Calculated properties

GeO (germanium monoxide) (space group #62); HSE; calculated band gap 1.81 eV
SnSi<sub>2</sub>O<sub>6</sub> (space group #21); GGA-PBEsol; calculated band gap 3.30 eV